## Y$_3$Sn$_2$Si (C2/m)
r²SCAN results
cell volume per atom: 26 A^3/atom

## KCoFeS$_2$ (C222)
r²SCAN results
largest local moment: 3.11 μB
J$_s$: 0.00 T
energy change from FM to the most stable non-FM ordering: -11 meV per magnetic atom

## MnSbO$_4$ (P$\bar{1}$)
PBE results
ΔE$_f$: -1.4 eV atom⁻¹

## Cu4GeO8 (F-43m)
r²SCAN results
calculated minimum direct energy gap: 1.21 eV